Computed values

PBEsol at r2SCAN's lattice predicts that a N_B center in c-BN (defect charge -1, Cs point symmetry) has an average distance between the defect N atom and 2 neighboring N atoms of 1.450 Å.